DFT results

According to r²SCAN, VPt8 in I4/mmm has a modulus of rigidity of 89 GPa and a tensile modulus of 239 GPa.
According to r2SCAN+rVV10, the (01-15) surface of AgRhS2 in R-3m has a specific surface energy of 0.92 J m⁻².
At the r²SCAN level, Hf3Sb2N2 in R-3m shows a formation enthalpy of -1.16 eV/atom.
At the G0W0 from r2SCAN, with the vacuum from r2SCAN level, a (11-20)-oriented Zn2Sc2O5 surface in R3m shows a G0W0 electron affinity of the most stable surface of 1.98 eV and a G0W0 ionization potential of the most stable surface of 6.66 eV.
According to r2SCAN+rVV10, KY2PaO6 in P-3m1 has a bulk modulus B_0 of 113 GPa.
According to r2SCAN+rVV10, RbMoO3 in Pm-3m has a calculated band-gap energy of 0.00 eV.
According to HSE06, Li2Ni3O6 in C2/m has a calculated band-gap energy of 1.84 eV.
At the r²SCAN level, a (111)-oriented RbK2VO4 surface in Pnma (remark: perhaps lowered by a distortion) shows a specific surface energy of 0.36 J m⁻².
At the r2SCAN+rVV10 level, SrScZn3 in R-3m shows a volume per atom of 23.3 A^3/atom.
At the r²SCAN level, Au2MoO4 in P4/nbm shows a formation enthalpy of -1.08 eV/atom.
At the r2SCAN+rVV10 level, Ba2CuSi in R3m shows a formation enthalpy of -0.31 eV/atom.
At the r2SCAN+rVV10 level, BaPbSnTeSe2 in Pmn21 shows a density of 6.35 g/cm^3, a formation energy ΔE_cp relative to the most competing phases of 52 meV per atom and an energy of cohesion of 3.87 eV/atom.